Calculated properties

crystal; symmetry; functional; V/N [Å³ per atom]
Ni8Cu; I4/mmm; SevenNet-l3i5 (machine-learned potential); 10.9